Computed values

crystal, case, functional, remark, core-level C 1s binding-energy shift (relative to C bonded to O and Cr in gaseous Cr(CO)6) [eV]
bare Si(100) in the p(2×2) buckled-dimer reconstruction, "C atom (bonded to O and Cr; one of 5 alike) of intact adsorbed Cr(CO)6, at a coverage of 0.85/nm²", PBEsol ΔSCF on r2SCAN+rVV10 geometries, "not checked against measurements; less sure, as electrons probably drifted into a level that the hole pulls down", -1.66